DFT results

Al2SnTe in I-42d by HSE → density ρ 4.122 g cm⁻³, average nearest-neighbour interatomic distance 2.670 Å, lattice constant a 6.215 Å, unit-cell parameter c 12.53 Å, average bond length from Sn to its 4 closest atoms 2.642 Å